Crystal  Symmetry  Case  Theory  Result
Li2FeO3  Cmc21  -1% biaxial strain in the (100) plane  PBEsol0  largest atomic spin magnetic moment 3.290 Bohr magnetons
Cs₂Li₂CrO₄  P1̄, no. 2  -  DFT (r2SCAN)  largest atomic spin magnetic moment 1.850 Bohr magnetons
Mg2VO4  Fd-3m  spins alternating (001) planes  DFT (PBEsol)  largest atomic spin magnetic moment 0.914 Bohr magnetons; energy relative to the ferromagnetically initialized configuration 24.26 meV per V atom
VCrCl6  -  sheet, +1.5% biaxial strain in its plane  DFT (PBE)  largest atomic spin magnetic moment 2.668 Bohr magnetons
CsSi3VO9  P-6c2  -  PBE+U  largest atomic spin magnetic moment 0.000 Bohr magnetons
alpha-SmB₃O₆  -  -  DFT (PBEsol)  largest atomic spin magnetic moment 4.981 Bohr magnetons
AgTl₄MnF₉  Pmc2₁, no. 26  -  DFT (r2SCAN)  largest atomic spin magnetic moment 2.830 Bohr magnetons
SbFeO3  R3m  -  hybrid DFT (HSE06)  largest atomic spin magnetic moment 4.132 Bohr magnetons